When AuSr (space group No. 221) is calculated with r2SCAN+rVV10, the magnetization M is 0.00 μB per atom. When La₂O₄Si (space group No. 2) is calculated with r²SCAN, the enthalpy of formation is -3.34 eV/atom. We ran r²SCAN on the (100) surface of Cu₃GaIr₆Pt₂S₁₆ (space group No. 121) and found that its γ_surf is 0.91 J/m². We ran r2SCAN+rVV10 on zinc-blende HPd and found that its bulk modulus K is 168 GPa. Experimentally, HPd (Fm-3m) has a bulk modulus of 130 GPa (298 K, DAC XRD compression).